LaCl3(10-10), reaction La* + Cl* + Htfac(g) → La(tfac)* + HCl(g) (tfac = trifluoroacetylacetonate) at a top La atom (originally bonded to 8 Cl), surface unit cell of 1.96 nm²; RPBE//r2SCAN+rVV10 (remark: not checked against measurements); ligand uptake energy (negative = exothermic): 0.30 eV
isolated Nb adatom at the B-type step (triangular microfacet) on Rh(111); transition-state theory on PBEsol (remark: the same calculation in r2SCAN+rVV10 missed its lab check on barriers; the adatom is metastable, as it's lower once it enters or rearranges the surface); k_hop,down per path (T = 25 °C): 52 s⁻¹; k_hop,down per path (T = 100 °C): 6900 s⁻¹; k_hop,down per path (T = 250 °C): 1.8e+06 s⁻¹; k_hop,down per path (T = 400 °C): 4e+07 s⁻¹